Crystal & Space group & Theory & Result \\
\hline
Zn2GeO4 & P4122 & r2SCAN & shortest Ge–O bond length 1.86 angstrom; shortest Zn–O bond length 1.96 angstrom \\
YNb3S6 & P63/mcm & r2SCAN & shortest Nb–S bond length 2.49 angstrom; shortest Y–S bond length 2.71 angstrom \\
Hg3CdS4 & Pmn21 & r²SCAN+rVV10 & shortest Cd–S bond length 2.53 angstrom; shortest Hg–S bond length 2.55 angstrom \\
La3Si2O8Cl & C2/c & r2SCAN & shortest Si–O bond length 1.62 angstrom; shortest La–O bond length 2.47 angstrom; shortest La–Cl bond length 2.92 angstrom \\
InTeS & Cmcm & r²SCAN+rVV10 & shortest In–S bond length 2.60 angstrom; shortest Te–Te distance 2.88 angstrom \\
BiTeCl & P63mc & r²SCAN+rVV10 & shortest Bi–Cl bond length 2.97 angstrom; shortest Bi–Te bond length 3.01 angstrom \\
In2S3 & Cmc21 & r²SCAN+rVV10 & shortest In–S bond length 2.41 angstrom \\
hexagonal TaSi2 & - & r2SCAN & shortest Si–Si distance 2.55 angstrom; shortest Ta–Si bond length 2.60 angstrom \\
LaBi5O9 & Cm & r²SCAN+rVV10 & shortest Bi–O bond length 2.08 angstrom; shortest La–O bond length 2.42 angstrom \\
ZrGe2O6 & C2/c & r2SCAN & shortest Ge–O bond length 1.73 angstrom; shortest Zr–O bond length 1.97 angstrom \\
MgV2O6 & C2/m & r2SCAN & shortest V–O bond length 1.63 angstrom; shortest Mg–O bond length 2.03 angstrom \\
pyrochlore Y2Ge2O7 & Fd-3m & r2SCAN & shortest Ge–O bond length 1.91 angstrom; shortest Y–O bond length 2.15 angstrom \\
YZn3As3 & P63/mmc & r2SCAN & shortest Zn–As bond length 2.37 angstrom; shortest Y–As bond length 2.93 angstrom \\
Sr2CoO4 & I4/mmm & r2SCAN & shortest Co–O bond length 1.90 angstrom; shortest Sr–O bond length 2.50 angstrom \\
RbScO2 & R-3m & r2SCAN & shortest Sc–O bond length 2.16 angstrom; shortest Rb–O bond length 2.84 angstrom \\
EuMnSbF & P4/nmm & r2SCAN & shortest Eu–F bond length 2.52 angstrom; shortest Mn–Sb bond length 2.73 angstrom \\